compound, symmetry, method, result
Sr4GaTaO8, Cmmm, r2SCAN shifted to the HSE06 gap, refractive index in the long-wavelength limit 1.92; electronic contribution to the dielectric constant 3.69; refractive index at 589 nm 1.96; long-wavelength Δn 0.004; birefringence at 589 nm 0.002; Vd 39
ZnNi2O4, I41/a, r2SCAN+U shifted to the HSE06 gap, refractive index in the long-wavelength limit 2.69; electronic contribution to the dielectric constant 7.22; refractive index at 589 nm 3.57; long-wavelength Δn 0.061; birefringence at 589 nm 0.386; direct absorption onset at α = 1 μm⁻¹ 2.14 eV